Calculated properties

In2Al5As4Bi3 in R3m, #160 by PET-OMat-S (machine-learned potential) -> volume 29.2 Å³ per atom
BaAg2 in P6/mmm by HSE03 -> computed band gap 0.00 eV
FePtPdNi in I-4m2, #119 by DFT-PBEsol -> formation energy -0.12 eV per atom
YMnCoGe2 in I-4m2, #119 by DFT-PBEsol -> formation energy -0.58 eV per atom
YIrAl in P-62m, #189 by DFT-HSE06 -> density of states within about 0.2 eV of the Fermi level 0.494 states/eV per atom
ZrNbCN in Pmma, +1% biaxial strain in the (001) plane, other dimensions held by DFT-HSE06 -> computed band gap 0.00 eV
C5H9Br4Hg2NO2 in P1, #1 by rVV10 (remark: doubtful: the cell isn't fully relaxed) -> formation energy -0.49 eV per atom
ScPd2Cd in Fm-3m by revTPSS -> volume 17.0 Å³ per atom